DFT results

1. ScCo<sub>2</sub>Zn (space group Cmcm, orthorhombic): r2SCAN meta-GGA magnetization M 0.0 Bohr magnetons per atom
2. Ca<sub>3</sub>MgAu<sub>4</sub> (space group P4/mmm, tetragonal): r2SCAN meta-GGA density of states at the Fermi level 0.56 per eV per atom